DFT results

Calculations on TiNbV2N4 in P4/mmm with PBEsol+DMFT yield a max. long-lived d moment (PM state) of 1.664 μB and a largest instantaneous d-shell moment m_inst of 2.271 μB.